Crystal  Case  Theory  Remark  Activation energy for permeation per atom relative to triplet O2 gas [eV]  Diffusion activation energy E_D [eV]
an extra O atom in amorphous Cu50Ta50  in one cell, at the highest saddle of the easiest endless path, with nearby atoms Ta 2.00, Ta 2.01, Ta 2.04, Ta 2.13 Å away, without zero-point energy  RPBE on rescaled r2SCAN geometries  not checked against measurements; for H in metallic glasses such barriers are mostly above the measured ones; a learned potential made the glass  -1.97  1.45